Simulation summary

When an Al vacancy close to the SiO$_2$/Al$_{0.25}$Ga$_{0.75}$N interface for the two polar orientations of Al$_{0.25}$Ga$_{0.75}$N (3.9 Å into the Al0.25Ga0.75N from interface 2, the N face, (000-1), of Al0.25Ga0.75N against SiO2, at a site bonded to 4 N) is calculated with r2SCAN (remark: one site in one model; the defect moves or rebonds away from this site; not converged with the cell's size; a broken-symmetry spin state; the same calculation in HSE06 missed its lab check), the effective correlation energy U (charge +2) is -0.47 eV and the effective correlation energy U (charge +1) is -0.02 eV.
When an O atom (bonded to 3 In; 3.83 Å from the defect) at an O vacancy (charge 0; the missing O was bonded to 4 In; nearest metals In at 1.8 Å, In at 1.9 Å, In at 2.3 Å, In at 2.8 Å and Zn at 3.8 Å) in amorphous indium gallium zinc oxide with an atomic ratio of In:Ga:Zn = 3:1:1 is calculated with HSE06 on r2SCAN geometries (remark: such values missed their lab check; a learned potential made the glass; the structure isn't a minimum in HSE06; includes a lasting rearrangement of the glass), the quadrupole coupling C_Q of ¹⁷O is 5.43 MHz.
We ran r2SCAN+rVV10 on the reaction Zr-O + CH3OH → Zr-OCH3 + H-O of one molecule with one Zr-O bond in amorphous ZrO2 (at one 2.05 Å bond picked as typical, with the attacked Zr bonded to 6 O, and the leaving O to 3 Zr at angles of 99° and 125° to the bond, in the product) (remark: a learned potential made the glass; other bonds change too; the molecule splits at another bond first) and found that its distance from the attacked Zr to the leaving O is 3.52 Å, its distance from the attacked Zr to the molecule's O is 2.16 Å, its distance from the molecule's O to the transferred H is 4.83 Å and its distance from the leaving O to the transferred H is 0.97 Å.
When gaseous Ni(OH)(dmamp) (name: (1-dimethylamino-2-methyl-2-propoxo)(hydroxo)nickel) is calculated with G0W0@ωB97X-D3(BJ)//ωB97X-D3(BJ) (remark: not checked against measurements), the binding energy of occupied level 19 (counted from the highest, with levels of like energy grouped) is 12.9 eV, the binding energy of occupied level 20 (counted from the highest, with levels of like energy grouped) is 12.9 eV, the binding energy of occupied level 21 (counted from the highest, with levels of like energy grouped) is 13.0 eV, the binding energy of occupied level 22 (counted from the highest, with levels of like energy grouped) is 13.3 eV, the binding energy of occupied level 23 (counted from the highest, with levels of like energy grouped) is 13.4 eV and the binding energy of occupied level 24 (counted from the highest, with levels of like energy grouped) is 13.5 eV.
When the etch step (*N)2(*NH)Ti(NH2) + HCl(g) → (*N)2(*NH)TiCl + NH3(g) (HCl replacing NH2; Ti in place of the reacting Si atom) on NH$_2$/NH-terminated β-Si$_3$N$_4$(0001) (6.0 NH$_2$/nm², 6.0 NH/nm²) (1.50 nm² cell) is calculated with HSE06-D3(BJ)//r2SCAN+rVV10 with a ωB97M-V cluster correction (remark: not checked against measurements), the reaction energy (from the separated reactants to the separated products) is -1.29 eV, the reaction energy (from the separated reactants to the adsorbed products, before desorption) is -1.44 eV and the desorption energy of the gaseous product is 0.14 eV.
We ran harmonic transition-state theory on r2SCAN+rVV10//rev-vdW-DF2 on the reaction TiCl4* + H* → TiCl3* + HCl* on Al-terminated γ-TiAl(110) precovered with 8.8 H per nm² (1.37 nm² cell) (remark: the same calculation in rev-vdW-DF2 missed its lab check on clean surfaces' barriers; the energy of spin polarization is rev-vdW-DF2's; the barrier may be too high, as the path starts above the reactants' lowest state; the layer rearranges into a higher form than its reference, and a lower one may exist; only an estimate, as no saddle converged; the slab's lower magnetic state isn't used; may be too fast, as any rise to the separated fragments isn't counted) and found that its log10 of the forward rate constant in s⁻¹ (200 °C, per site at unit coverages) is -15.1, its log10 of the forward rate constant in s⁻¹ (300 °C, per site at unit coverages) is -10.0 and its log10 of the forward rate constant in s⁻¹ (400 °C, per site at unit coverages) is -6.4.
We ran LAK on r2SCAN geometries on a Ga atom (bonded to 4 O; 2.85 Å from the defect) at an O vacancy holding one H (charge +1; as H on metal; the missing O was bonded to 1 Ga and 2 Zn; nearest metals Zn at 1.8 Å, Ga at 1.8 Å, Ga at 2.8 Å, Zn at 2.9 Å and Zn at 3.4 Å) in amorphous In-Ga-Zn oxide (In:Ga:Zn = 1:3:6) (remark: such values missed their lab check; a learned potential made the glass) and found that its quadrupole coupling C_Q of ⁷¹Ga is 12.6 MHz.
When F on N's site with added H near the interface of Al2O3 on GaN(0001) (6.2 Å into the GaN from interface 1, the Ga face, (0001), of GaN against Al2O3) is calculated with HSE06 (remark: one site in one model), the net spin moment (charge state +3) is 0.00 μB.
When an N atom (in C2CoNO3; bonded to O and Co, and to Ir of the surface) of reacted Co(CO)3(NO) (split into C2CoNO3 (on Ir) and CO (on Ir)) on pristine Ir(111) (coverage 0.98 per nm²) is calculated with RPBE ΔSCF on r2SCAN+rVV10 geometries (remark: its lab check passed, but had no case like this; other products may be lower), the core-level N 1s binding energy (from the Fermi level, calibrated to one measured line) is 400.18 eV.
We ran DLPNO-CCSD(T)/CBS//B3LYP-D4 plus ωB97M-V/SMD solvation on the cleavage of the Si–N bond of SiF$_2$-NH in cyclic SiF$_2$NH(SiH$_2$NH), a cluster model for silicon nitride, by aqueous HF$_2$⁻ (3 further explicit waters, etchant at 1 mol/L, associative path) (remark: this method missed its lab check; in ωB97M-V/SMD it lies below a neighboring minimum, so is no barrier from that side) and found that its Gibbs energy of the first transition state relative to the separated reactants (Si-F forms, 25 °C) is 29.6 kJ/mol.
When the reaction Al(CH$_3$)$_2$Cl* → Al(CH$_3$)Cl* + CH$_3$* on Al/Sc-terminated Al$_3$Sc(111) precovered with 7.7 Br per nm² (1.16 nm² cell) is calculated with rev-vdW-DF2 (remark: this method missed its lab check on clean surfaces' barriers), the activation barrier from the adsorbed reactant is 1.82 eV and the energy of the transition state relative to the gas-phase reactant is 1.33 eV.
When a random distribution of Ru on the Rh sublattice of rhodium metal (Rh) [Fm$\bar{3}$m, cubic] (12.0 per 100 lattice sites) is calculated with LDA on PBEsol geometries, the density of states at the Fermi level is 1.1 states/(eV atom).